First-principles data

a Si vacancy near the interface of SiO2 on Si0.75Ge0.25(001) strained to Si, 8.9 Å into the Si0.75Ge0.25 from interface 2, at a site bonded to 1 Ge + 3 Si; HSE06 (remark: one site in one model; one charge is only metastable; not converged with the cell's size; this method missed its lab check); position of the vertical +2 → +1 level above the top of the valence band of Si$_{0.75}$Ge$_{0.25}$: -0.09 eV; ionic relaxation energy in charge state +1 after a vertical transition from charge state +2: 0.23 eV; position of the vertical +1 → +2 level above the top of the valence band of Si$_{0.75}$Ge$_{0.25}$: -0.53 eV; ionic relaxation energy in charge state +2 after a vertical transition from charge state +1: 0.21 eV; ΔQ (+2/+1): 7.0 amu^½ Å
Si vacancy near the interface of pseudomorphic Si$_{0.75}$Ge$_{0.25}$ on Si(001), 3.4 Å into the Si from interface 1, at a site bonded to 4 Si; HSE06 (remark: one site in one model; one charge is only metastable; a nearby site is lower; a lower state of another sort isn't counted; this method missed its lab check); position of the vertical +1 → 0 level above the top of the valence band of Si$_{0.75}$Ge$_{0.25}$: 0.10 eV; ionic relaxation energy in charge state 0 after a vertical transition from charge state +1: 0.20 eV; ΔQ (+1/0): 5.9 amu^½ Å